DFT results

RPBE run on Ni (nickel) in Fm-3m, cubic, Br_i, FM, ground-state site, Br with 6 Ni nearest neighbours, surrounding Ni displaced from ideal positions finished: partial charge on bromine from Bader analysis = -0.36 e, Bader atomic volume of bromine = 14.4 Å³, Br magnetic moment = 0.05 μ_B, net magnetic moment change vs. the perfect lattice = -2.7 μ_B
r2SCAN on r2SCAN+rVV10 geometries run on clean C54-TiSi2(001), Br atom (bonded to Ti, and to Ti of the surface; Br-Ti 2.52 Å, Br-surface Ti 2.58 Å; one of 2 alike) of intact adsorbed TiBr4, adsorbed at a surface density of 0.64 × 10¹⁴ per cm² (remark: the thin slab distorts; the surface is metastable, as it has a lower form; partly dissociated, with a bond stretched by over 18%) finished: initial-state Bader charge of Br (no core hole) = -0.63 e, Bader atomic charge q(Br) in the core-hole final state, hole charge counted = -0.04 e, increase in the adsorbate's Bader electron population with the core hole (an overestimate of the charge transfer) = 0.59
r2SCAN on r2SCAN+rVV10 geometries run on α-cristobalite SiO2(101) with 4.9 single silanols per nm², Br atom (in BrHOSb; bonded to Sb) of the adsorbed product of the step O-SbBr2* + H2O → O-SbBr(OH)* + HBr (earlier: SbBr3 binds at O-H and loses Br as HBr), coverage 0.61 per nm² (remark: the product may have lower forms; less sure, as electrons probably drifted into a level that the hole pulls down) finished: Bader atomic charge q(Br) in the core-hole final state, hole charge counted = 0.14 e, increase in the adsorbate's Bader electron population with the core hole (an overestimate of the charge transfer) = 0.14
r2SCAN on r2SCAN+rVV10 geometries run on Ru(0001) surface with a 1/4 ML p(2×2) oxygen adlayer in hcp hollow sites, Br atom (bonded to Si, and to Ru of the surface; one of 3 alike) of intact adsorbed SiBr4, adsorbed at a surface density of 0.99 × 10¹⁴ per cm² (remark: at best metastable, as a reacted form is lower) finished: initial-state Bader charge of Br (no core hole) = -0.52 e, Bader atomic charge q(Br) in the core-hole final state, hole charge counted = 0.01 e, increase in the adsorbate's Bader electron population with the core hole (an overestimate of the charge transfer) = 0.62